DFT results

We ran r2SCAN+rVV10 on WF6 adsorbed on Ge(100)-(2×1), with one SH and one H on each dimer, and every SH on the same side of the row (coverage 0.78 per nm², intact) (remark: the gap nearly closes, so it's sensitive to the cell and method) and found that its d_min(F_ads···Ge_surf), nonbonded is 3.19 angstrom and its maximum adsorption-induced W–F bond length change is 0.011 angstrom.